Calculated properties

MnBi3Se6 (R3) / r2SCAN+rVV10 / nearest neighbours (Mn–Se): 2.59 Å / nearest neighbours (Bi–Se): 2.82 Å
sodium borohydride (Pnma) / r2SCAN / elastic constant (C44): 13.6 GPa / elastic constant (C55): 13.5 GPa / elastic constant (C66): 12.6 GPa